Computed values

Task: estimate the r²SCAN+rVV10 result for NdCu₄Ag in #216.
Answer: B0 118 GPa

Q: What does r²SCAN+rVV10 give for Bi₂₄ZrSb₇S₄₈ in #1?
A: The B0 is 37 GPa.

Task: estimate the r²SCAN+rVV10 result for CaInI3 in Cmcm.
Answer: B0 20 GPa

Task: estimate the r²SCAN result for GdMgPd in #189.
Answer: B0 73 GPa